According to ωB97M-V//ωB97X-D3(BJ), the gas-phase dissociative ionization e⁻ + MoBr(CO) → Mo(CO) + Br⁺ + 2 e⁻ (remark: not checked against measurements) has a thermochemical threshold energy at 0 K of 15.94 eV.
At the r2SCAN ΔSCF on r2SCAN+rVV10 geometries level, a surface Ru atom (bonded to H and 9 Ru, and to Si of the adsorbate; 0.1 Å above the adsorbate-free surface's top heavy atom; one of 3 alike) beside the adsorbed product of the step SiH3* → SiH2* + H* (earlier: SiH4 dissociates at its bond to H) on bare (0001)-oriented ruthenium surface (coverage 0.99 per nm²) (remark: its lab check passed, but had no case like this; the product may have lower forms) shows a core-level Ru 3d5/2 binding energy (from the Fermi level, calibrated to one measured line) of 279.66 eV, a core-level Ru 3d5/2 binding-energy shift (relative to the substrate's own line) of -0.34 eV, an initial-state part of the Ru 3d5/2 shift (relative to the substrate's own line) of -0.36 eV and a final-state (screening) part of the Ru 3d5/2 shift (relative to the substrate's own line) of 0.02 eV.
According to transition-state theory on optB88-vdW//r2SCAN+rVV10, the reaction [C4H10O2Si]H* + Ru(EtCp)2 → [C4H10O2Si]Ru(EtCp)* + EtCpH (Ru(EtCp)2 = bis(ethylcyclopentadienyl)ruthenium) at a full inhibitor layer of butyltrihydroxysilane (bound by Si(nBu)(OH)3 + H* → SiC4H11O2* + H2O; 2.8 per nm²), less one molecule per cell, on amorphous SiO2 with 4.1 OH per nm² (1.45 nm² cell, gas at 10 Pa) (remark: not checked against measurements; an unconfirmed saddle; one patch of a glass that a learned potential made; the slab has a lower form; with estimated vibrations) has a log10 of the rate constant of the reaction from the adsorbed state in s⁻¹ (250 °C) of -8.3.
According to r2SCAN meta-GGA, the asymmetric 48.2° grain boundary (5 -7 1)/(-1 -1 1) (Σ15) in fcc Ir has a radius of the largest interstitial hole, to the nearest nucleus of 2.17 Å.